{"compound": "NbGe2 (niobium digermanide)", "space_group": "P6222", "system": "ion: Ge, by: vacancy, directions: 1", "method": "r2SCAN (on a learned potential's structures, which DFT didn't relax again where its forces were small, with any size correction from that potential's own relaxations)", "E_m(V_Ge) along the lowest-barrier path [eV]": 0.34}